First-principles data

Calculations on ZrRhPtIn [F-43m] with r2SCAN meta-GGA yield a Bader partial charge averaged over Zr sites of 1.79 e, a Bader partial charge averaged over Rh sites of -0.95 e, a Bader partial charge averaged over Pt sites of -1.39 e and a Bader partial charge averaged over In sites of 0.56 e.

With r²SCAN+rVV10, we obtain for C4H8N4O2 [P-1] a Bader partial charge averaged over C sites of 1.03 e, a Bader partial charge averaged over H sites of 0.47 e, a Bader partial charge averaged over O sites of -1.28 e and a Bader partial charge averaged over N sites of -1.33 e.

With r²SCAN+U, we obtain for TlBaSrYCu2O7 [Pm] a Bader partial charge averaged over Tl sites of 1.37 e, a Bader partial charge averaged over Ba sites of 1.56 e, a Bader partial charge averaged over Sr sites of 1.61 e, a Bader partial charge averaged over Y sites of 2.24 e, a Bader partial charge averaged over Cu sites of 1.10 e and a Bader partial charge averaged over O sites of -1.28 e.

With r2SCAN meta-GGA, we obtain for EuZn2Sn2 [P21/m] a Bader partial charge averaged over Eu sites of 1.32 e, a Bader partial charge averaged over Zn sites of -0.12 e and a Bader partial charge averaged over Sn sites of -0.54 e.

With r²SCAN+rVV10, we obtain for Rb4NpSe5 [I4] a Bader partial charge averaged over Rb sites of 0.79 e, a Bader partial charge averaged over Np sites of 1.86 e and a Bader partial charge averaged over Se sites of -1.00 e.

Calculations on Sr4BiS2 [Cmcm] with r²SCAN+rVV10 yield a Bader partial charge averaged over Sr sites of 1.38 e, a Bader partial charge averaged over Bi sites of -2.02 e and a Bader partial charge averaged over S sites of -1.58 e.

With r2SCAN meta-GGA, we obtain for ZrVP [P4/nmm] a Bader partial charge averaged over Zr sites of 1.32 e, a Bader partial charge averaged over V sites of 0.63 e and a Bader partial charge averaged over P sites of -1.95 e.

With r2SCAN meta-GGA, we obtain for La4YIn5 [P4/mmm] a Bader partial charge averaged over La sites of 1.18 e, a Bader partial charge averaged over Y sites of 1.45 e and a Bader partial charge averaged over In sites of -1.23 e.

Calculations on Sm2ReO5 [P4/n] with r2SCAN meta-GGA yield a Bader partial charge averaged over Sm sites of 2.23 e, a Bader partial charge averaged over Re sites of 1.95 e and a Bader partial charge averaged over O sites of -1.28 e.

With r2SCAN meta-GGA, we obtain for Nb3S5 [P1] a Bader partial charge averaged over Nb sites of 1.61 e and a Bader partial charge averaged over S sites of -0.96 e.

With r²SCAN+rVV10, we obtain for C9H6O4 [P2_1/c] a Bader partial charge averaged over C sites of 0.45 e, a Bader partial charge averaged over H sites of 0.10 e and a Bader partial charge averaged over O sites of -1.15 e.

With r2SCAN meta-GGA, we obtain for La2IrPt3Ga4 [P-4m2] a Bader partial charge averaged over La sites of 1.67 e, a Bader partial charge averaged over Ir sites of -0.98 e, a Bader partial charge averaged over Pt sites of -1.37 e and a Bader partial charge averaged over Ga sites of 0.43 e.

With r²SCAN+U, we obtain for GeV2O6 [P-1] a Bader partial charge averaged over Ge sites of 2.58 e, a Bader partial charge averaged over V sites of 2.22 e and a Bader partial charge averaged over O sites of -1.17 e.

Calculations on CaMg3Rh2 [P6/mmm] with r2SCAN meta-GGA yield a Bader partial charge averaged over Ca sites of 1.38 e, a Bader partial charge averaged over Mg sites of 1.39 e and a Bader partial charge averaged over Rh sites of -2.78 e.

With r²SCAN+rVV10, we obtain for K2GeSe4 [P2_1/c] a Bader partial charge averaged over K sites of 0.82 e, a Bader partial charge averaged over Ge sites of 1.00 e and a Bader partial charge averaged over Se sites of -0.66 e.

With r2SCAN meta-GGA, we obtain for Ag2MgF4 [Cmmm] a Bader partial charge averaged over Ag sites of 0.75 e, a Bader partial charge averaged over Mg sites of 1.79 e and a Bader partial charge averaged over F sites of -0.82 e.